{"formula": "C diffusion along the Σ5 (001) twist grain boundary in fcc Rh", "xc": "RPBE", "remark": "the same calculation in r2SCAN missed its lab check", "energy of substitutional C relative to the lowest-energy C configuration there [eV]": 1.00, "energy of the C interstitial relative to the lowest-energy C configuration there [eV]": 0.00}